{"compound": "cubic K2O(111) with a hexagonal Ti2InN(0001) overlayer", "method": "r2SCAN+rVV10", "remark": "this method failed a lab check: work of separation", "work of separation [J m⁻²]": 0.480}
{"compound": "cubic SrTiO3(100) with a fcc Ag(100) overlayer", "method": "r2SCAN+rVV10", "remark": "this method failed a lab check: work of separation", "work of separation [J m⁻²]": 1.06}